Simulation summary

Compound	Case	Functional	Remark	Result
(011) wall between head-to-tail 90° domains in the polar o-phase (Pca21) of ZrO2	a twin that exchanges b and c, by the operation (a,c,-b)	HSE06 on r2SCAN+rVV10 geometries	not checked against measurements	wall energy 514.6 mJ/m²; barrier for the whole wall to move one step (with oxygen staying in its cation tetrahedron) 85.6 mJ/m²
α-cristobalite SiO2(101) slab bearing 4.9 single silanols (≡Si-OH) per square nanometer of surface	gain peak (mostly the antisymmetric C-H stretch of CH3 bonded to In) in the infrared difference spectrum (after less before, reacting groups only, field normal to the surface, 20 cm-1 line width) of the step O-H* + InMe3 → O-InMe2* + CH4, computational cell 1.6 nm² in area	r2SCAN+rVV10	not checked against measurements; the product may have lower forms	infrared intensity gained (per cell, as that of one line of the same height) 7.9 km/mol
InF3(01-12) facet	reaction In(acac)* + F* + Hacac(g) → In(acac)2* + HF(g) at a top In atom (originally bonded to 6 F), periodic surface cell, 1.17 nm² in area	rev-vdW-DF2//r2SCAN+rVV10	not checked against measurements; a state may be metastable; crowded by its periodic images	reaction energy of the ligand's uptake 0.14 eV
RhH(PF3)2* decomposition to RhH(PF3)* + PF3* on an Si-terminated MnP-type RhSi(011) slab with axes labelled so that b < a < c	-	harmonic transition-state theory on r2SCAN+rVV10//rev-vdW-DF2	the same calculation in rev-vdW-DF2 missed its lab check on barriers	log10 of the forward rate constant in s⁻¹ (200 °C) -2.7; log10 of the forward rate constant in s⁻¹ (300 °C) 0.1; log10 of the forward rate constant in s⁻¹ (400 °C) 2.0; log10 of the backward rate constant in s⁻¹ (300 °C, per site at unit coverages) 3.2